Calculations on Mn2Co2Ni5 (C2/m) with r²SCAN yield a formation energy of -0.10 eV per atom.